Calculated properties

Q: What does a collision-limit estimate on ωB97M(2)//PBE0-D3(BJ) give for the gas-phase reaction AlCl2(StBu) → AlCl2 + StBu (remark: not checked against measurements)?
A: The log10 of an upper bound on the high-pressure rate constant in s⁻¹ (200 °C) is -21.7, the log10 of an upper bound on the high-pressure rate constant in s⁻¹ (300 °C) is -14.5 and the log10 of an upper bound on the high-pressure rate constant in s⁻¹ (400 °C) is -9.4.

Task: estimate the a collision-limit estimate on PBE0-D3(BJ) result for the gas-phase reaction Ag(dmamp) → Ag + dmamp (dmamp: 1-dimethylamino-2-methyl-2-propoxo) (remark: not checked against measurements).
Answer: log10 of an upper bound on the high-pressure rate constant in s⁻¹ (200 °C) -3.4, log10 of an upper bound on the high-pressure rate constant in s⁻¹ (300 °C) 0.2 and log10 of an upper bound on the high-pressure rate constant in s⁻¹ (400 °C) 2.7